First-principles data

Q: What does DFT (r2SCAN) give for MgRhZn in Pm?
A: The ΔE_f is -0.42 eV atom⁻¹.

Task: estimate the DFT (LDA) result for CsIrTe2 in P63/mmc.
Answer: ΔE_f -0.55 eV atom⁻¹

Task: estimate the DFT (r2SCAN) result for KCdBiCl6 in P312.
Answer: ΔE_f -1.50 eV atom⁻¹

Q: What does r2SCAN+rVV10 give for Zr2TiRh in P4/mmm?
A: The ΔE_f is -0.41 eV atom⁻¹.